{"compound": "alpha-tin monoxide", "space_group": "P4/nmm", "system": "Er dopant on a Sn site", "method": "HSE06 + a hydrogenic model with r2SCAN's band mass", "remark": "an unsure finite-size correction; this method missed its lab check; 4f levels left out", "transition level above valence band (+1/0) [eV]": 0.33, "transition level below conduction band (+1/0) [eV]": 0.01}
{"compound": "rock salt GaN with Li on 8.33% of the cation sites and Nb on 8.33% of the cation sites", "system": "stress-free, one quasi-random Ga40Li4Nb4N48 cell", "method": "HSE06 on r2SCAN+rVV10 geometries", "remark": "not checked against measurements", "highest filled level relative to the wurtzite phase's (aligned at the anions) [eV]": -0.39, "lowest empty level relative to the wurtzite phase's (aligned at the anions) [eV]": 0.37}
{"compound": "BCl₃ on the bare ruthenium (0001) surface", "system": "coverage 0.99 per nm², intact", "method": "r2SCAN+rVV10", "remark": "at best metastable, as a reacted form is lower in r2SCAN+rVV10", "deformation energy of the surface [eV]": 0.21, "deformation energy of the adsorbate [eV]": 2.36, "interaction energy of the deformed adsorbate and surface [eV]": -4.54, "nonlocal dispersion term of the adsorption energy [eV]": -0.58, "zero-point energy change on adsorption [eV]": -0.02, "highest harmonic wavenumber of the adsorbate [cm-1]": 531}
{"compound": "t-Hf₀.₅Zr₀.₅O₂ (112) slab in vacuum (P42/nmc, 8 cation layers)", "system": "indexed on a 3.6 × 3.6 × 5.2 Å cell, Hf and Zr in alternate planes, with 1 × (O replaced by 2 F) on each face per 37 Å² cell", "method": "HSE06 on r2SCAN+rVV10 geometries", "remark": "not checked against measurements; the film left that phase as it relaxed, and what it became depends on the search", "excess energy per surface area (mean of both faces, relative to the crystal and free HF and H2O at 0 K) [J/m²]": 0.052, "energy relative to the bulk monoclinic (P21/c) phase and free HF and H2O at 0 K [meV per cation]": 139.6, "magnitude of the difference between its faces' vacuum levels [eV]": 0.01}
{"compound": "orthorhombic Pca2₁ HfO₂", "system": "clamped to the polar phase's (001) plane at +2% biaxial strain, in its own lowest orientation", "method": "PBEsol", "remark": "not checked against measurements", "computed band gap [eV]": 4.3}
{"compound": "am-InGaZnO₄", "system": "Zn atom (bonded to 5 O; 3.56 Å from the defect) at interstitial H (charge -1; as a hydroxyl; nearest metals Zn at 2.5 Å, Zn at 2.5 Å, Ga at 2.7 Å, In at 2.9 Å and Ga at 3.0 Å)", "method": "r2SCAN", "remark": "not checked against measurements; a learned potential made the glass; it may ionize in a larger cell; metals trap two of the electrons, and in HSE06 such forms are almost never as stable as charge +1; without the cell's charged background, about 0.2 eV higher per unit of positive charge; with the core hole its sign may differ", "initial-state Zn 1s binding-energy shift (relative to its element's mean in the defect-free film) [eV]": -0.34, "initial-state Zn 1s binding-energy shift (relative to the same atom without the defect) [eV]": 0.11}
{"compound": "α-quartz silica", "space_group": "P3₂21", "system": "Sn dopant on a Si site, charge -1, spin 1/2, about C1 symmetry, nucleus: Si with 4 O at 1.57 to 1.63 Å, 3.37 Å from the atom with the most spin", "method": "HSE06", "remark": "a lower, rearranged state exists; the isotropic part lacks core polarization", "isotropic ²⁹Si hyperfine coupling a [MHz]": -15.6, "axial ²⁹Si hyperfine coupling b (A∥ = a + 2b) [MHz]": -0.84}
{"compound": "decomposition of surface-bound Al(CH₃)I to surface-bound Al(CH₃) and iodine adatom on Mo(110)", "method": "r2SCAN+rVV10//rev-vdW-DF2", "remark": "the same calculation in rev-vdW-DF2 missed its lab check; an adsorbate has partly split; a pose with a barely broken bond is lower; an earlier saddle may be higher", "activation barrier from the adsorbed reactant [eV]": 0.01}
{"compound": "titanium nitride", "space_group": "Fm3̄m", "system": "vacancy-mediated Ru diffusion, on Ti's site, paired with a vacancy of Ti", "method": "RPBE on r2SCAN geometries", "remark": "not checked against measurements; activation energies built on it missed their lab check", "migration barrier (in all three dimensions) [eV]": 3.28, "top of the highest hop in which the guest moves (above the lowest guest-vacancy pair) [eV]": 2.74}
{"compound": "a-In–Ga–Zn–O with cation ratio In:Ga:Zn = 3:1:1", "system": "O atom (bonded to 2 In and 1 Ga; 2.42 Å from the defect) at interstitial H (charge -1; as H on metal; nearest metals In at 1.8 Å, Zn at 1.9 Å, Ga at 2.7 Å, In at 2.9 Å and In at 3.3 Å)", "method": "r2SCAN", "remark": "such values missed their lab check; a learned potential made the glass; usually not the lowest form at this charge", "quadrupole coupling C_Q of ¹⁷O [MHz]": 5.39, "field-gradient asymmetry η": 0.63}
{"compound": "gallium nitride", "system": "Ge dopant on a Ga site, charge +1", "method": "HSE06", "distance from Ge to N (the 4 nearest N) [Å]": 1.89, "stretching force constant between Ge and N (the 4 nearest N) [eV/Å²]": 11.8}
{"compound": "a shorted capacitor of polar (Pca21) HfO2 (001) between SrO-ended SrVO3(001) electrodes", "system": "8 cation planes thick, cubic perovskite SrVO3 strained to fit the film, abrupt single-domain model, polarization counted from cubic fluorite", "method": "LDA on r2SCAN+rVV10 geometries", "remark": "not checked against measurements; the electrode is strained by up to 7.2%; sensitive to spin", "out-of-plane electric field in the film (negative if it opposes the polarization) [MV/cm]": 2.9}
{"compound": "reaction chd* → cyclo[CH2CHCHCHCHCH]* + H* on Si-terminated tetragonal WSi2(112)", "system": "chd: 1,3-cyclohexadiene", "method": "rev-vdW-DF2", "remark": "this method missed its lab check", "activation barrier from the adsorbed reactant [eV]": 1.41, "energy of the transition state relative to the gas-phase reactant [eV]": -0.72}
{"compound": "3C-silicon carbide", "system": "H interstitial defect, in its lowest form at each charge", "method": "HSE06", "remark": "not checked against measurements", "relaxation volume (charge -1, Fermi level at the valence band top) [Å³]": 2.5, "relaxation volume (charge -1, Fermi level at the conduction band bottom) [Å³]": 2.9, "slope of the formation energy with tensile biaxial strain in the (001) plane (charge -1, Fermi level at the valence band top) [meV/%]": -48, "slope of the formation energy with tensile strain under uniaxial stress along [110] (charge -1, Fermi level at the valence band top) [meV/%]": -25}
{"compound": "V_O+H complex in a-InZnO with In:Zn = 1:1", "system": "15 sampled sites that can trap electrons, Fermi level at the conduction band minimum", "method": "r2SCAN", "remark": "a learned potential made the glass; not checked against measurements", "share of sites whose stable charge is +1 [%]": 100}
{"compound": "a-In–Ga–Zn–O with cation ratio In:Ga:Zn = 1:1:4", "system": "O atom (bonded to 1 In and 3 Zn; 2.84 Å from the defect) at interstitial H (charge +1; as a hydroxyl; nearest metals Zn at 2.5 Å, Zn at 2.5 Å, In at 2.6 Å, Zn at 2.7 Å and In at 2.7 Å)", "method": "r2SCAN", "remark": "not checked against measurements; a learned potential made the glass; includes a lasting rearrangement of the glass; without the cell's charged background, about 0.2 eV higher per unit of positive charge; with the core hole its sign may differ", "initial-state O 1s binding-energy shift (relative to its element's mean in the defect-free film) [eV]": 0.31, "initial-state O 1s binding-energy shift (relative to the same atom without the defect) [eV]": 0.34}